Within DFT (r2SCAN), cubic ZrPtNi4 (F-43m, no. 216) (at 2.5 GPa) is found to have a density of states within about 0.2 eV of the Fermi energy of 0.929 states/eV per atom.
Within optB88-vdW, tetragonal ordered Au2Te0.5Se2.5 (I4/m, no. 87) (on the lattice of Ag4TeSe5) is found to have a density of states within about 0.2 eV of the Fermi energy of 0.433 states/eV per atom.
tetragonal Zr3Au2Ga (P4/mmm, no. 123) was studied in r2SCAN+rVV10+SOC, where its density of states within about 0.2 eV of the Fermi energy equals 0.785 states/eV per atom.
Within DFT (r2SCAN), tetragonal HfTaIn4 (P4/mmm, no. 123) is found to have a density of states within about 0.2 eV of the Fermi energy of 0.427 states/eV per atom.
orthorhombic Ti2WGe2Si4 (C222, no. 21) was studied in r2SCAN+SOC, where its density of states within about 0.2 eV of the Fermi energy equals 0.270 states/eV per atom.
orthorhombic SrAgIn (Imm2, no. 44) (-2.25% biaxial strain in the (001) plane) was studied in r2SCAN+rVV10, where its density of states within about 0.2 eV of the Fermi energy equals 0.577 states/eV per atom, its strain energy equals 6.550 meV/atom and its mean biaxial stress (tension positive) equals -1.625 GPa.
rhombohedral Zr2CO (R-3m, no. 166) (-0.5% uniaxial strain along [0001]) was studied in hybrid DFT (HSE06), where its density of states within about 0.2 eV of the Fermi energy equals 0.230 states/eV per atom, its mean carrier speed at the Fermi energy equals 7.574 10⁵ m/s, its strain energy equals 0.321 meV/atom and its uniaxial tensile stress (negative in compression) equals -1.511 GPa.
Within DFT (LDA), tetragonal AgBaOH (P4/nmm, no. 129) is found to have a density of states within about 0.2 eV of the Fermi energy of 0.118 states/eV per atom.
Within hybrid DFT (HSE06), orthorhombic HfNbNiSi3 (Amm2, no. 38) is found to have a density of states within about 0.2 eV of the Fermi energy of 0.293 states/eV per atom, a shear modulus (VRH average) of 76.74 GPa, a VRH Young's modulus of 197.4 GPa, a VRH Poisson's ratio of 0.286, a polycrystalline longitudinal sound velocity of 5.831 km s⁻¹ and a polycrystalline transverse sound velocity of 3.193 km s⁻¹.
Within HISS, tetragonal BaPt2Zn2 (I4/mmm, no. 139) (+1.12% shear strain between [100] and [001]) is found to have a density of states within about 0.2 eV of the Fermi energy of 0.249 states/eV per atom, a strain energy of 0.328 meV/atom and a tangential stress of 0.439 GPa.
Within SCAN, orthorhombic Mo5Al (Cmmm, no. 65) is found to have a density of states within about 0.2 eV of the Fermi energy of 0.921 states/eV per atom.
tetragonal niobium(IV) selenide (P4_2/mnm, no. 136) (at 2.5 GPa) was studied in DFT-PBEsol, where its density of states within about 0.2 eV of the Fermi energy equals 0.610 states/eV per atom.
hexagonal NbCu2 (P6/mmm, no. 191) (at 12 GPa) was studied in rSCAN, where its density of states within about 0.2 eV of the Fermi energy equals 0.281 states/eV per atom and its mean carrier speed at the Fermi energy equals 5.621 10⁵ m/s.
monoclinic Ca2Cu3Ga (Cm, no. 8) was studied in DFT (r2SCAN), where its density of states within about 0.2 eV of the Fermi energy equals 0.525 states/eV per atom, its unscreened plasma energy averaged over polarisation directions equals 3.728 eV and its orientationally averaged ρλ figure of merit equals 16.06 10⁻¹⁶ Ω m².
rhombohedral Sr2PtPd3 (R-3m, no. 166) (-0.8% biaxial strain in the (10-10) plane) was studied in DFT (r2SCAN), where its density of states within about 0.2 eV of the Fermi energy equals 0.448 states/eV per atom, its strain energy equals 1.328 meV/atom and its mean biaxial stress (tension positive) equals -1.338 GPa.
tetragonal BaCuAl3 (I4mm, no. 107) was studied in hybrid DFT (HSE06), where its density of states within about 0.2 eV of the Fermi energy equals 0.376 states/eV per atom.